Computed values

NbO2 in P-1, (100) surface, 8.3 Å film
functional: MACE-MPA-0 (machine-learned potential)
specific surface energy: 0.7 J/m²